At the r2SCAN meta-GGA level, the (010) surface of Zn$_{4}$HgS$_{3}$Te$_{2}$ (Cm) (thickness t = 8.1 Å) shows a surface energy γ of 0.3 J m-2.